Computed values

- Bi2Cd (space group I4_122, No. 98): revPBE calculated electronic band gap 0.00 eV
- Nb4RbO5F (space group P4/mmm, No. 123): SCAN (remark: doubtful: it includes the strain energy of another functional's geometry) ΔHf -2.61 eV per atom
- Ni2Pt (space group Immm, No. 71): EAM (force field) volume per atom 11.8 Å³ per atom
- SnHf3Te8 (space group P-3m1, No. 164): PBE+D3(BJ) N(E) within ~0.4 eV of EF 0.346 states/eV per atom
- ordered ZnSe0.25Te0.75 (space group P4mm, No. 99): MS2 (remark: doubtful: it includes the strain energy of another functional's geometry) ΔHf -0.33 eV per atom
- AgAuSb3 (space group C2, No. 5): PBEsol average Sb-site bond length (first coordination sphere) 3.033 Å
- GaN (space group R-3m): WC energy relative to zinc blende 514.0 meV atom⁻¹
- CdTiPAs (space group R3m), -2% biaxial strain in the (0001) plane: PBEsol lattice parameter a 4.113 Å, c 19.52 Å, ρ 4.638 g/cm^3, avg. NN distance rNN 2.381 Å, shortest center-to-vertex distance in the As coordination polyhedron 2.498 Å, longest As–neighbour distance in the first coordination sphere 2.689 Å